Computed values

At the RPBE level, ReTe2 (R3m) (remark: doubtful: it includes the strain energy of another functional's geometry) shows a ΔE_f of 0.2 eV per atom. According to DFT (PBE), perovskite RbMnF3 (Pm-3m) (remark: not the ground state) has a ΔE_f of -2.6 eV per atom. At the DFT (PBE) level, Sc2YAl3N6 (C2/m) shows a ΔE_f of -1.2 eV per atom. According to TPSS, Li8S (Immm) (remark: doubtful: it includes the strain energy of another functional's geometry) has a ΔE_f of -0.4 eV per atom. According to DFT (PBEsol), InGaO3 (R32) has a ΔE_f of -1.8 eV per atom. At the rev-vdW-DF2 level, SnSiC2 (P-3m1) shows a ΔE_f of 0.8 eV per atom. According to DFT (PBEsol), NaLaTi2S6 (P4/mmm) has a ΔE_f of -1.4 eV per atom. At the MACE-MPA-0 (machine-learned potential) level, Sc2TaNbO8 (C2) shows a ΔE_f of -3.2 eV per atom. At the DFT (PBE) level, Ti3P2Te3 (P-62m) shows a ΔE_f of -0.3 eV per atom. According to DFT (PBE), TiPtSi (Pnma) (remark: doubtful: it includes the strain energy of another functional's geometry) has a ΔE_f of -1.0 eV per atom. At the SevenNet-0 (machine-learned potential) level, Fe13Ge3 (Pm-3m) shows a ΔE_f of -0.1 eV per atom. At the DFT (r2SCAN) level, TiNbAl4 (Amm2) (remark: doubtful: it includes the strain energy of another functional's geometry) shows a ΔE_f of -0.4 eV per atom. According to RPBE, Fe2CoPt (R3m) (remark: doubtful: it includes the strain energy of another functional's geometry) has a ΔE_f of 0.0 eV per atom. At the PET-MAD-S 1.6 (machine-learned potential) level, Zn6Bi3As (R-3m) shows a ΔE_f of 0.2 eV per atom. According to DFT (PBEsol), Sr2ZrRuO6 (C2/m) has a ΔE_f of -2.7 eV per atom. According to DFT (LDA), Ni3Ag3Sn2 (Pmm2) (remark: doubtful: it includes the strain energy of another functional's geometry) has a ΔE_f of 0.0 eV per atom. At the DFT (PBE) level, Cd5HgSe2Te4 (P3m1) shows a ΔE_f of -0.4 eV per atom. According to DFT (PBE), Hf2N2S (P6_3/mmc) (remark: doubtful: it includes the strain energy of another functional's geometry) has a ΔE_f of -1.8 eV per atom. At the SCAN level, RbLaTi2S6 (P4/mmm) (remark: doubtful: it includes the strain energy of another functional's geometry) shows a ΔE_f of -1.7 eV per atom. At the DFT (LDA) level, KGaCl2Br2 (C2/m) (remark: doubtful: it includes the strain energy of another functional's geometry) shows a ΔE_f of -1.4 eV per atom. At the DFT (r2SCAN) level, Al5GaN6 (P4/mmm) shows a ΔE_f of -1.3 eV per atom. According to WC, Y2Re4SiGeC2 (Amm2) (remark: doubtful: it includes the strain energy of another functional's geometry) has a ΔE_f of -0.4 eV per atom. According to DFT (PBEsol), Fe2Ge3Si (Fmm2) has a ΔE_f of -0.2 eV per atom. According to r2SCAN+rVV10, Ge2SbInTe5 (P3m1) (ordered P3m1 structure with 30% unlike-atom pairs) has a ΔE_f of -0.2 eV per atom. According to PET-OMat-S (machine-learned potential), SbAgSn2Al2 (P-6m2) has a ΔE_f of 0.2 eV per atom. At the DFT (PBEsol) level, LaY3O6 (R32) (ordered R3 structure with 38% unlike-atom pairs) shows a ΔE_f of -3.6 eV per atom. At the SCAN level, HfZrGeO6 (P3m1) (remark: doubtful: it includes the strain energy of another functional's geometry) shows a ΔE_f of -2.9 eV per atom. According to SevenNet-l3i5 (machine-learned potential), Th3Pb2 (P4/mbm) has a ΔE_f of -0.3 eV per atom. At the rev-vdW-DF2 level, GeSiCSn (P3m1) shows a ΔE_f of 0.4 eV per atom. According to MACE-MPA-0 (machine-learned potential), TiSi3O8 (Fmm2) has a ΔE_f of -3.0 eV per atom. At the DFT (PBE) level, Li3AuI4 (I4/mmm) shows a ΔE_f of -0.9 eV per atom. According to r2SCAN+D3(BJ), In6PAs5 (Cm) (remark: doubtful: it includes the strain energy of another functional's geometry) has a ΔE_f of -0.4 eV per atom.